Calculated properties

[r2SCAN meta-GGA] Ba2HTeO6 (space group P1): valence-band hole effective mass at an angle of 5° to a = 1.8 m_e, hole effective mass at 28 degrees from the crystallographic c direction = 6.6 m_e, hole effective mass mh* at 8° from the b* axis = 34 m_e
[r2SCAN+rVV10] rubidium thulium telluride (RbTmTe4) (space group P4/nbm): in-plane (ab) hole effective mass = 0.25 m_e, hole effective mass along [001] = 44 m_e
[r2SCAN meta-GGA] Li3TmSc2Se6 (space group C2/m): effective mass of holes in the b direction = 0.58 m_e, a-axis hole mass mh,a = 0.58 m_e, effective mass of holes along c* = 1.2 m_e
[r2SCAN+U] BiFePaO5 (space group C2/c): effective hole mass along a direction tilted 15° from the normal to the a–b plane = 7.6 m_e, effective mass of holes in the b direction = 10 m_e, valence-band hole effective mass at an angle of 15° to a = 30 m_e
[r2SCAN+rVV10] Cs2SiTe2Se (space group C2/m): effective mass of holes in the b direction = 1.1 m_e, effective hole mass along a direction tilted 7° from the normal to the a–b plane = 1.9 m_e, valence-band hole effective mass at an angle of 7° to a = 6.0 m_e
[r2SCAN+rVV10] CsRbNpBr6 (space group P-31c): in-plane (ab) hole effective mass = 21 m_e, hole effective mass along [001] = 3.6 m_e
[r2SCAN+rVV10] C10H11Cl4CuN3 (space group P-1): hole effective mass at 3° from [110] = 12 m_e
[r2SCAN+rVV10] calcium silver bromide (CaAgBr4) (space group P21/c): effective mass of holes in the b direction = 2.7 m_e, hole effective mass at 7° from [101] = 8.8 m_e, valence-band hole effective mass at an angle of 25° to a = 18 m_e